Calculated properties

When *CHNH → *HCN + *H over Ru(0001) is calculated with rev-vdW-DF2, the N-H separation at the saddle point for the dissociating bond is 1.44 Å, the ν<sub>imag</sub> of the transition state (magnitude, slab frozen) is 1239 cm^-1, the net QTAIM charge on the adsorbate in the transition state is -0.62 e and the ZPE correction to the forward barrier is -0.21 eV.